First-principles data

Mg3Ni2PdGa3 [P-6] was studied in HSE06 (remark: doubtful: it includes the strain energy of another functional's geometry), where its energy of mixing from MgPdGa and MgNiGa in the P-62m structure equals -8.199 meV/atom.